{"compound": "a Si dangling bond (backed by two Si and one Ge) near the interface of HfO2/SiO2 on Si0.75Ge0.25(001) strained to Si", "system": "0.4 Å into the Si0.75Ge0.25 from interface 1, the upper (001) face of Si0.75Ge0.25 against SiO2, total charge +1, reaction: Si-H + H in a bond of the channel → bare Si + H2", "method": "DFT-r2SCAN", "remark": "one path at one site in one model; the same calculation in HSE06 missed its lab check", "transition state (TS) energy with the zero set at the non-interacting neutral dangling bond, gas-phase H₂ and Si₀.₇₅Ge₀.₂₅ valence-band-edge hole [eV]": 0.87, "product-state energy referenced to the neutral dangling bond alone, gaseous H₂ and a hole at the valence band edge of Si₀.₇₅Ge₀.₂₅ [eV]": 0.24}